Formula & Symmetry & Case & Method & Remark & Result \\
\hline
OSb2Sr2Zn2 & P6_3/mmc & neutral Sr self-interstitial (Sr_i), 42-atom cell & PBEsol+D3 & doubtful & cell spin magnetic moment 0.000 Bohr magnetons \\
C2NSi3W6 & P2 & - & PBEsol & - & longitudinal sound velocity vl (polycrystalline) 5.501 km s⁻¹; vt (polycrystal) 2.716 km s⁻¹; ΘD (elastic) 387.9 K \\